With r2SCAN meta-GGA, we obtain for Si-site Ga (GaSi) (6-fold site) in Hf2Ni12Si7 (space group P-3, No. 147) (1 in 14) an a of 9.182 Å, a lattice parameter c of 3.505 Å, an average bond length at the dopant site (6 nearest neighbors) of 2.355 Å and a change in cell volume per atom of 0.519 %.

Calculations on Zn substituting for Ag in CaAg2S2 (space group P-3m1) (1 in 18) with r2SCAN meta-GGA yield a substitution energy E_sub of 0.41 eV.

Calculations on Co4PtNi (space group Pmm2, No. 25) with PBEsol+DMFT yield a largest lasting magnetic moment of any d shell in the paramagnetic regime of 0.958 μ_B, a largest instantaneous d-shell magnetic moment of 1.672 μ_B and a quasiparticle mass renormalization of 2.328.

With PET-OMat-S (machine-learned potential), we obtain for InGa3Sc2N6 (space group R3) a Hill-averaged shear modulus GH of 62.50 GPa, a VRH-averaged elastic modulus E of 163.2 GPa, a C11 of 230.7 GPa, a C12 of 90.17 GPa, a C13 of 93.83 GPa and a C33 of 245.0 GPa.

Calculations on NdAl2Ge2 (space group P-3m1, No. 164) with PBEsol+SOC yield an electronic DOS in a window of about ±0.2 eV centered on the Fermi energy of 1.290 states/eV per atom, a maximum local spin moment of 3.120 μ_B and a highest atom-resolved orbital moment mL in absolute value of 2.412 μ_B.

With r²SCAN+rVV10, we obtain for Mo substituting for V in KVCl6 (space group F-43m) (1 in 4) a M_tot per cell of 1 μ_B and a maximum local spin moment of 0.566 μ_B.

Calculations on the (010) facet of diiron carbide (Fe2C) (space group Pbcm, No. 57) (4.9 Å film) with HSE06 hybrid DFT yield a work function Φ of 4.67 eV.

With HSE06 hybrid DFT, we obtain for Sn-site Ca (CaSn) in stannite copper zinc tin selenide (1 in 4) (remark: doubtful: it includes the strain energy of another functional's geometry) a substitution energy E_sub of -0.59 eV.

With r²SCAN+D3(BJ), we obtain for TiSn4S5Se5 (space group Cm) a V/N of 24.1 Å³ per atom.

With r2SCAN meta-GGA, we obtain for Mo-site Au (AuMo) in Mo2GaC MAX phase (1 in 16) an a of 3.050 Å, a lattice parameter c of 13.30 Å, an average bond length at the dopant site (3 nearest neighbors) of 2.463 Å and a change in cell volume per atom of 1.192 %.

Calculations on W5Ag3 (space group Immm, No. 71) with DFT-LDA (remark: doubtful: it includes the strain energy of another functional's geometry) yield an E_f of 0.60 eV per atom.

Calculations on Ga3NAsSb (space group Imm2, No. 44) with DFT (PBEsol) yield a V/N of 19.9 Å³ per atom.

Calculations on the (100) surface of AgCuAl2Se4 (space group I-42m) (8.4 Å film) with r²SCAN+D3(BJ) yield an ionization potential (IP) of 5.69 eV.

With HISS, we obtain for HfZrSe3Te (space group C2/m, No. 12) a calculated widest DOS gap near the Fermi level EF of 0.669 eV and a calculated electronic gap between occupied and empty levels of 0.669 eV.

With v2-sregTM, we obtain for the (100) facet of TiW2Mn (space group P4/nmm, No. 129) (8.6 Å film) (remark: doubtful) an electronic DOS in a window of about ±0.2 eV centered on the Fermi energy of 0.896 states/eV per atom.

With HSE06 hybrid DFT, we obtain for monoclinic wolframite scandium orthoniobate an a of 4.813 Å, a lattice constant b of 5.681 Å and a lattice parameter c of 5.087 Å.

With DFT (PBEsol), we obtain for Ga-site Li (LiGa) in Ca3Mg2Ga (space group C2/m, No. 12) (1 in 6) a substitution energy E_sub of 0.87 eV.

With DFT-LDA, we obtain for HfTi5Si4 (space group P4/m, No. 83) (remark: doubtful: it includes the strain energy of another functional's geometry) a ΔE_mix vs. P4/mbm Hf3Si2 and P4/mbm Ti3Si2 of 15.98 meV atom⁻¹.

With HSE06 hybrid DFT, we obtain for the neutral Sc self-interstitial (Sc(i)) in Y5Sc3 (space group P4mm, No. 99) (32-atom cell, Sc-rich) (remark: doubtful: it includes the strain energy of another functional's geometry) a ΔEf of 1.12 eV.

Calculations on the (100) facet of IrPdGe (space group P4/nmm, No. 129) (3.8 Å film) with DFT (PBEsol) yield a work function Φ of 5.07 eV.

With DFT (PBEsol), we obtain for beta-YF3-type gadolinium(III) fluoride a V/N of 12.4 Å³ per atom.

Calculations on Nb-site Al (AlNb) in 2H-niobium(IV) selenide (1 in 8) with HSE06+D3(BJ) (remark: doubtful: the cells may differ in a second way, such as a distortion that only some of them made, so their differences needn't come from the stated change) yield an electronic DOS in a window of about ±0.4 eV centered on the Fermi energy of 0.359 states/eV per atom.

With r2SCAN meta-GGA, we obtain for a neutral vacant Ag site (VAg) (site 2 of 3) in Ni6AuAg3In2 (space group P3m1, No. 156) (36-atom cell, from the pure elements) a ΔEf of 1.22 eV.

With r²SCAN-L, we obtain for a neutral vacant Ge site (VGe) in SrMg2PtGe (space group I4mm, No. 107) (25-atom cell, from the pure elements) (remark: doubtful: it includes the strain energy of another functional's geometry) a ΔEf of 1.50 eV.

Calculations on the (100) facet of IrPt8 (space group I4/mmm, No. 139) (8.3 Å film) with v2-sregTM yield an electronic DOS in a window of about ±0.2 eV centered on the Fermi energy of 1.907 states/eV per atom.

With revTPSS, we obtain for tin(IV) oxide (SnO2) (space group P6222, No. 180) (remark: doubtful: it includes the strain energy of another functional's geometry) an E_f of -1.30 eV per atom. In experiments on SnO2 (rutile, P42/mnm), the formation enthalpy is -138.8 kcal/mol.

Calculations on MgZr4Zn (space group P4/mmm, No. 123) with HSE06 hybrid DFT yield an electronic DOS in a window of about ±0.2 eV centered on the Fermi energy of 0.787 states/eV per atom.

With r2SCAN meta-GGA, we obtain for the (001) surface of Ni4ZnO5 (space group Immm) (21.9 Å film) (remark: not the ground state) a maximum local spin moment of 1.702 μ_B.

Calculations on Ir-site Pt (PtIr) in BaIr2RhGa4 (space group R-3m, No. 166) (1 in 8) with r2SCAN meta-GGA yield an electronic DOS in a window of about ±0.4 eV centered on the Fermi energy of 0.400 states/eV per atom.

With HSE06 hybrid DFT, we obtain for MgCdHg2Se4 (space group I-42m, No. 121) an E_f of -0.69 eV per atom.

With r2SCAN meta-GGA, we obtain for CoMg7Zn (space group P-6, No. 174) an electronic DOS in a window of about ±0.4 eV centered on the Fermi energy of 0.503 states/eV per atom and a ΔE_mix vs. P-62m CoZn8 and P-62m CoMg8 of -24.90 meV atom⁻¹.

Calculations on a neutral N interstitial defect (N(i)) in ScGe3 (space group Cmcm, No. 63) (32-atom cell) with r²SCAN+D3(BJ) yield an electronic DOS in a window of about ±0.4 eV centered on the Fermi energy of 0.299 states/eV per atom.